Simulation summary

* TiHfO<sub>4</sub> [C2/m, No. 12]: MACE-MPA-0+D3(BJ) (machine-learned potential) V/N 12.8 Å3/atom
* HfCdO<sub>3</sub> [Cm, No. 8]: MACE-MPA-0 (machine-learned potential) formation energy per atom -2.59 eV per atom